First-principles data

Q: What does r2SCAN+rVV10 give for the reaction Sc(CH3)3* → Sc vacancy + Sc(CH3)3(g) at a top Sc atom (originally bonded to 6 F) on ScF3(100) at its sixfold site (1.62 nm² cell) (remark: not checked against measurements; includes a rearrangement of the surface; the vacancy's form may be peculiar to r2SCAN+rVV10)?
A: The desorption energy of the etch product is 4.01 eV.

Q: What does RPBE//r2SCAN+rVV10 give for the reaction Ga(CH3)2* + F* → Ga vacancy + GaF(CH3)2(g) at a top Ga atom (originally bonded to 3 F and 2 O) on β-Ga2O3(010) slab with a fluorinated surface holding 11.6 F per nm² (simulation cell with a 1.37 nm² cross-section parallel to the surface) (remark: not checked against measurements; a state may be metastable; the surface is metastable, as it has a lower form)?
A: The desorption energy of the etch product is 2.05 eV.

Task: estimate the r2SCAN+rVV10 result for the reaction Hf(NMe2)* + 3 Cl* → Hf vacancy + HfCl3(NMe2)(g) at a top Hf atom (originally bonded to 4 O and 3 Cl) on chlorinated monoclinic HfO2(-111), with 9.2 Cl per nm² (1.31 nm² cell) (remark: not checked against measurements; includes the strain of a crowded layer; may include a rearrangement of the surface).
Answer: desorption energy of the etch product 1.77 eV

Q: What does RPBE//r2SCAN+rVV10 give for the reaction Mg(THF)2* + 2 Cl* → Mg vacancy + MgCl2(THF)2(g) at a top Mg atom (originally bonded to 5 Cl) on MgCl2(10-14) (1.56 nm² cell) (remark: not checked against measurements; a state may be metastable)?
A: The desorption energy of the etch product is 0.36 eV.

Q: What does RPBE//r2SCAN+rVV10 give for the reaction Al(CO)2* + 3 F* → Al vacancy + AlF3(CO)2(g) at a top Al atom (originally bonded to 3 F and 3 O) on fluorinated α-Al2O3(0001), with 10.2 F per nm² (in a rebuilt form of the surface, 1.37 nm² cell) (remark: not checked against measurements; a state may be metastable; the starting site has a lower form; the surface has many rebuilt forms, and lower ones may exist)?
A: The desorption energy of the etch product is 2.15 eV.

Q: What does RPBE//r2SCAN+rVV10 give for the reaction Ni(hfac)* + Cl* → Ni vacancy + NiCl(hfac)(g) at a top Ni atom (originally bonded to 5 Cl) on (10-14) NiCl2 (simulation cell with a 1.44 nm² cross-section parallel to the surface) (remark: not checked against measurements)?
A: The desorption energy of the etch product is 0.38 eV.

Task: estimate the HSE06-D3(BJ)//r2SCAN+rVV10 result for the reaction La(HCOO)3* + 3 H* (on O) → La vacancy holding 3 H + La(HCOO)3(g) at a top La atom (originally bonded to 6 O) on bare (0001) surface of hexagonal La2O3 (simulation cell with a 1.20 nm² cross-section parallel to the surface) (remark: not checked against measurements).
Answer: desorption energy of the etch product 5.22 eV

Task: estimate the rev-vdW-DF2//r2SCAN+rVV10 result for the reaction Y(Me2amd)* + 2 F* → Y vacancy + YF2(Me2amd)(g) (Me2amd = N,N'-dimethylacetamidinate) at a top Y atom (originally bonded to 8 F) on (010) YF3 (simulation cell with a 1.66 nm² cross-section parallel to the surface) (remark: not checked against measurements).
Answer: desorption energy of the etch product 4.88 eV

Q: What does HSE06-D3(BJ)//r2SCAN+rVV10 give for the reaction Zn(CO)2* + 2 F* → Zn vacancy + ZnF2(CO)2(g) at a top Zn atom (originally bonded to 4 F and 1 O) on (10-10) surface of fluorinated wurtzite-type ZnO, 11.9 F atoms/nm² (simulation cell with a 1.34 nm² cross-section parallel to the surface) (remark: not checked against measurements; a state may be metastable; the surface is metastable, as it has a lower form)?
A: The desorption energy of the etch product is 2.75 eV.

Q: What does RPBE//r2SCAN+rVV10 give for the reaction Hf(CH3)* + 3 F* → Hf vacancy + HfF3(CH3)(g) at a top Hf atom (originally bonded to 6 F) on HfF4(100) (1.52 nm² cell) (remark: not checked against measurements)?
A: The desorption energy of the etch product is 0.62 eV.

Task: estimate the ωB97M-V//r2SCAN+rVV10 result for the reaction Zn(HCOO)2* → Zn vacancy + Zn(HCOO)2(g) at a top Zn atom (originally bonded to 5 F) on ZnF2(110) (1.65 nm² cell) (remark: not checked against measurements; a state may be metastable).
Answer: desorption energy of the etch product 4.12 eV

Task: estimate the rev-vdW-DF2//r2SCAN+rVV10 result for the reaction ZrI3* + F* → Zr vacancy + ZrFI3(g) at a top Zr atom (originally bonded to 6 F) on β-ZrF4(100) (1.54 nm² cell) (remark: not checked against measurements).
Answer: desorption energy of the etch product 1.30 eV

Q: What does HSE06-D3(BJ)//r2SCAN+rVV10 give for the reaction Ga* + 3 F* → GaF3(g) at the added Ga atom (originally bonded to 6 F) on (01-12) surface of GaF3 with one extra GaF3 unit (simulation cell with a 2.01 nm² cross-section parallel to the surface) (remark: not checked against measurements)?
A: The desorption energy of the etch product is 2.49 eV.

Q: What does rev-vdW-DF2//r2SCAN+rVV10 give for the reaction Ti(acac)4* + 4 H* (on O) → Ti vacancy holding 4 H + Ti(acac)4(g) at a top Ti atom (originally bonded to 5 O) on bare (110) surface of rutile TiO2 (simulation cell with a 1.15 nm² cross-section parallel to the surface) (remark: not checked against measurements; a state may be metastable; crowded by its periodic images; sensitive to the slab's thickness)?
A: The desorption energy of the etch product is 2.41 eV.

Q: What does ωB97M-V//r2SCAN+rVV10 give for the reaction Ca(CH3)2* → Ca vacancy + Ca(CH3)2(g) at a top Ca atom (originally bonded to 7 F) on (111) CaF2 (simulation cell with a 1.52 nm² cross-section parallel to the surface) (remark: not checked against measurements)?
A: The desorption energy of the etch product is 5.76 eV.

Task: estimate the r2SCAN+rVV10 result for the reaction RhCl2(PMe3)2* → RhCl2(PMe3)2(g) at the added Rh atom (originally bonded to 3 Rh) on Rh(111) with an adatom (1.55 nm² cell) (remark: not checked against measurements; a state may be metastable; its electronic state is in doubt; r2SCAN+rVV10's magnetism here may be an artefact).
Answer: desorption energy of the etch product 4.18 eV

Task: estimate the RPBE//r2SCAN+rVV10 result for the reaction Cu(CH3COO)* → Cu(CH3COO)(g) at the added Cu atom (originally bonded to 3 Cu) on Cu(111) (one adatom) (simulation cell with a 1.37 nm² cross-section parallel to the surface) (remark: not checked against measurements).
Answer: desorption energy of the etch product 1.96 eV

Task: estimate the ωB97M-V//r2SCAN+rVV10 result for the reaction Pb(CH3)* + F* → Pb vacancy + PbF(CH3)(g) at a top Pb atom (originally bonded to 7 F) on β-phase PbF2(111) (simulation cell with a 1.35 nm² cross-section parallel to the surface) (remark: not checked against measurements; the vacancy's form may be peculiar to r2SCAN+rVV10).
Answer: desorption energy of the etch product 2.11 eV

Q: What does RPBE//r2SCAN+rVV10 give for the reaction Al(CH3)* + 2 F* → AlF2(CH3)(g) at the added Al atom (originally bonded to 5 F) on α-AlF3(01-12) with one added AlF3 unit (1.92 nm² cell) (remark: not checked against measurements)?
A: The desorption energy of the etch product is 1.73 eV.

Q: What does ωB97M-V//r2SCAN+rVV10 give for the reaction Al(OCH3)3* → Al vacancy + Al(OCH3)3(g) at a top Al atom (originally bonded to 4 F and 2 O) on a-AlOF (restructured surface, 1.39 nm² supercell) (remark: not checked against measurements; one site of one small amorphous model)?
A: The desorption energy of the etch product is 6.53 eV.

Task: estimate the rev-vdW-DF2//r2SCAN+rVV10 result for the reaction Cu(py)* + I* → Cu vacancy + CuI(py)(g) (py = pyridine) at a top Cu atom (originally bonded to 3 I) on (110) CuI (simulation cell with a 1.52 nm² cross-section parallel to the surface) (remark: not checked against measurements; includes a rearrangement of the surface; the vacancy's form may be peculiar to r2SCAN+rVV10).
Answer: desorption energy of the etch product 2.18 eV

Q: What does RPBE//r2SCAN+rVV10 give for the reaction Y(acac)* + 2 F* → Y vacancy + YF2(acac)(g) at a top Y atom (originally bonded to 3 O and 3 F) on surface-fluorinated bixbyite Y2O3(111) (F coverage: 3.1 atoms/nm²) (simulation cell with a 1.94 nm² cross-section parallel to the surface) (remark: not checked against measurements; a state may be metastable)?
A: The desorption energy of the etch product is 4.47 eV.

Q: What does rev-vdW-DF2//r2SCAN+rVV10 give for the reaction InCl3(TMEDA)* + 3 H* (on O) → In vacancy holding 3 H + InCl3(TMEDA)(g) (TMEDA = tetramethylethylenediamine) at a top In atom (originally bonded to 5 O) on bare bixbyite In2O3(111) (1.78 nm² cell) (remark: not checked against measurements; a state may be metastable; the last uptake includes an O atom's return to its site)?
A: The desorption energy of the etch product is 2.55 eV.

Q: What does RPBE//r2SCAN+rVV10 give for the reaction NiCl2(NMe3)2* + 2 H* (on O) → Ni vacancy holding 2 H + NiCl2(NMe3)2(g) at a top Ni atom (originally bonded to 5 O) on bare (100) facet of NiO (simulation cell with a 1.38 nm² cross-section parallel to the surface) (remark: not checked against measurements)?
A: The desorption energy of the etch product is -0.27 eV.

Task: estimate the r2SCAN+rVV10 result for the reaction Zr(hfac)* + 3 F* → Zr vacancy + ZrF3(hfac)(g) at a top Zr atom (originally bonded to already come out onto the surface, 6.4 Å from its site, and has 6 F) on fluorinated (-111) facet of m-ZrO2 carrying 18.0 F per square nanometre (restructured surface, 1.33 nm² supercell) (remark: not checked against measurements; the surface has many rebuilt forms, and lower ones may exist; the surface is metastable, as it has a lower form).
Answer: desorption energy of the etch product 3.03 eV

Q: What does r2SCAN+rVV10 give for the reaction Ni(CH3)2* → Ni vacancy + Ni(CH3)2(g) at a top Ni atom (originally bonded to 5 F) on NiF2(110) (1.20 nm² cell) (remark: not checked against measurements; another spin state is close in energy; includes a rearrangement of the surface)?
A: The desorption energy of the etch product is 3.55 eV.

Q: What does rev-vdW-DF2//r2SCAN+rVV10 give for the reaction MgCl2* → Mg vacancy + MgCl2(g) at a top Mg atom (originally bonded to 5 F) on (110) MgF2 (simulation cell with a 1.58 nm² cross-section parallel to the surface) (remark: not checked against measurements; a state may be metastable)?
A: The desorption energy of the etch product is 3.90 eV.

Q: What does RPBE//r2SCAN+rVV10 give for the reaction Zr(THF)2* + 4 F* → Zr vacancy + ZrF4(THF)2(g) at a top Zr atom (originally bonded to 6 F) on β-ZrF4(100) (1.54 nm² cell) (remark: not checked against measurements)?
A: The desorption energy of the etch product is -0.25 eV.

Task: estimate the RPBE//r2SCAN+rVV10 result for the reaction Li(OCH3)* → Li vacancy + Li(OCH3)(g) at a top Li atom (originally bonded to 5 F) on LiF(100) (1.18 nm² cell) (remark: not checked against measurements).
Answer: desorption energy of the etch product 2.71 eV